DFT results

| compound | symmetry | system | functional | remark | result | experiment |
|---|---|---|---|---|---|---|
| Zn4SeS3 | P-43m | (100) surface, ending in half a plane of Zn over SeS, from the bulk band edges | r²SCAN | - | electron affinity 3.35 eV | - |
| InP | - | Zr migration by the interstitial mechanism, zinc-blende, charge +4 | RPA+ on HSE06's orbitals | - | migration energy barrier for 3D percolation 2.44 eV | - |
| RbSn2(PO4)3 | R-3 | N on O's site, site 18f at 0.09 0.86 0.7 | HSE06 | - | charge-state transition level (+1/0) referenced to the VBM 1.32 eV; charge-state transition level (+1/0) under the CBM 4.38 eV; charge-state transition level (0/−1) referenced to the VBM 3.10 eV; charge-state transition level (0/−1) under the CBM 2.60 eV | - |
| (11$\bar{3}$) ZnCdSe$_{2}$ surface | Cm | terminated by ZnCdSe2 over ZnCdSe2 | r2SCAN+rVV10 | - | averaged surface energy E$_{surf}$ 0.50 J/m^2; half the trace of the mean surface stress tensor (tensile positive) 0.3 N/m | - |
| cubic GaSb | - | nearest-neighbor V$_{\mathrm{Ga}}$–H$_{\mathrm{i}}$ pair | r²SCAN | - | binding energy (positive if bound) for (V$_{\mathrm{Ga}}$–H$_{\mathrm{i}}$)′′ from V$_{\mathrm{Ga}}$′′′ + H$_{\mathrm{i}}^{•}$ 1.49 eV | - |
| (001) Zr$_{5}$ScN$_{6}$ surface | C2/m | terminated by half a plane of ScZr$_{2}$ over 3 N | r²SCAN | - | WF 3.46 eV | - |
| (110) B2 ZnCu surface | - | terminated by ZnCu over ZnCu | r²SCAN | - | perpendicular relaxation of the outermost copper atoms away from the slab's central plane -0.09 angstrom; perpendicular relaxation of the outermost zinc atoms away from the slab's central plane 0.12 angstrom | - |
| Te$_{3}$SeO$_{8}$ | P$\bar{1}$ | O_Se–Se_O double antisite, charge: 0 | r2SCAN+rVV10 | - | formation energy of a pair of neighbouring anti-site defects 6.33 eV | - |
| SnAlIn$_{2}$Se$_{6}$ | C2/c | - | r2SCAN+rVV10 | - | density of states at the Fermi level with spin-orbit coupling 0.17 per eV per atom | - |
| (210) cubic SnBaO$_{3}$ surface | - | terminated by half a plane of BaO over SnO$_{2}$, from the bulk band edges | r²SCAN | - | E$_{vac}$ − E$_{VBM}$ 5.18 eV | SnBaO3 (Pm-3m): ionisation energy 7.01 eV |
| stibnite Sb$_{2}$S$_{3}$ | - | V$_{\mathrm{Sb}}^{×}$ defect, site 4c at 0.03 0.25 0.17, Sb-rich | r2SCAN+rVV10 | - | formation energy before geometry optimization 4.09 eV; ΔM$_{tot}$ 1 Bohr magnetons | - |
| L12 Pt$_{3}$Cr | - | dilute limit of Sb doping | r²SCAN | it replaces Cr | E$_{sol}$ at the solubility limit 0.52 eV; volume change ΔV 7.5 Å³ per solute atom | - |